GW (G₀W₀@r2SCAN) predicts that pyrite-type magnesium fluoride has a theoretical lowest direct bandgap of 12.35 eV, a Z factor at the valence band edge of 0.83 and a CBM quasiparticle weight Z of 0.90. When MgF2 (P42/mnm) is measured, the optical gap is 11.8 eV (single crystal).
HSE06 hybrid DFT gives Li3Sr2US6 [C2/m] a theoretical lowest direct bandgap of 2.88 eV.
r2SCAN+U gives Cs4NaNp3O12 [I4/mmm] a theoretical lowest direct bandgap of 1.48 eV and a theoretical energy gap including spin-orbit interaction of 0.90 eV.
r2SCAN+U predicts that Cu2MnO4 [I4_1/amd] has a theoretical lowest direct bandgap of 0.38 eV.
HSE06 hybrid DFT gives C11H17NO6 [P2_1] a theoretical lowest direct bandgap of 6.50 eV and a theoretical energy gap including spin-orbit interaction of 6.45 eV.
HSE06 hybrid DFT gives Gd2W4O15 [P-1] a theoretical lowest direct bandgap of 5.19 eV and a theoretical energy gap including spin-orbit interaction of 5.11 eV.
HSE06 hybrid DFT predicts that Sr2SnSe4 [P2_1/c] has a theoretical lowest direct bandgap of 1.95 eV, a theoretical energy gap including spin-orbit interaction of 1.92 eV and a theoretical lowest direct bandgap including spin-orbit interaction of 1.92 eV.
r2SCAN meta-GGA gives SrBi(BF4)F6 [P2_1/c] a theoretical lowest direct bandgap of 3.48 eV and a theoretical energy gap including spin-orbit interaction of 3.52 eV.
HSE06 hybrid DFT gives K2CuCdF6 [P4/mmm] a theoretical lowest direct bandgap of 3.91 eV.
HSE06 hybrid DFT predicts that RbCa(NH2)3 [C2/c] has a theoretical lowest direct bandgap of 3.61 eV and a theoretical energy gap including spin-orbit interaction of 3.48 eV.
HSE06 hybrid DFT predicts that LaGdCu2O4 [P-3m1] has a theoretical lowest direct bandgap of 3.93 eV.
HSE06 hybrid DFT predicts that C16H15N3O4 [P-1] has a theoretical lowest direct bandgap of 3.28 eV and a theoretical energy gap including spin-orbit interaction of 3.26 eV.
HSE06 hybrid DFT predicts that Tl2TeOF4 [Cmcm] has a theoretical lowest direct bandgap of 4.59 eV, a theoretical energy gap including spin-orbit interaction of 4.29 eV and a theoretical lowest direct bandgap including spin-orbit interaction of 4.38 eV.
HSE06 hybrid DFT gives Fe2NbS3 [P21/m] a theoretical lowest direct bandgap of 0.49 eV.
HSE06 hybrid DFT predicts that BaCuSb [P-6m2] has a theoretical lowest direct bandgap of 1.23 eV, a theoretical energy gap including spin-orbit interaction of 0.15 eV and a theoretical lowest direct bandgap including spin-orbit interaction of 1.12 eV.
HSE06 hybrid DFT predicts that TlCaTiBr6 [C2/c] has a theoretical lowest direct bandgap of 2.49 eV and a theoretical energy gap including spin-orbit interaction of 2.47 eV.
HSE06 hybrid DFT predicts that K2CrHf2S6 [C2/m] has a theoretical lowest direct bandgap of 1.56 eV and a theoretical energy gap including spin-orbit interaction of 1.49 eV.
HSE06 hybrid DFT gives SnGeVO6 [P4_2nm] a theoretical lowest direct bandgap of 3.28 eV and a theoretical energy gap including spin-orbit interaction of 3.13 eV.
HSE06 hybrid DFT gives chlorothiazide (C7H6O4N3S2Cl) [P1] a theoretical lowest direct bandgap of 4.52 eV and a theoretical energy gap including spin-orbit interaction of 4.47 eV.
HSE06 hybrid DFT predicts that Tl3IrF7 [Cm] has a theoretical lowest direct bandgap of 1.58 eV.
HSE06 hybrid DFT predicts that K10Se4S [I4/m] has a theoretical lowest direct bandgap of 3.12 eV and a theoretical energy gap including spin-orbit interaction of 3.02 eV.
HSE06 hybrid DFT predicts that Na3Cu2O4 [P2_1/c] has a theoretical lowest direct bandgap of 1.90 eV.
HSE06 hybrid DFT predicts that Sr4Ta2O9 [Pbcn] has a theoretical lowest direct bandgap of 5.74 eV, a theoretical energy gap including spin-orbit interaction of 5.74 eV and a theoretical lowest direct bandgap including spin-orbit interaction of 5.74 eV. As measured, Sr4Ta2O9 (cubic) has a band gap of 4.81 eV (powder).
HSE06 hybrid DFT predicts that LiCaRuF6 [P-31c] has a theoretical lowest direct bandgap of 2.81 eV.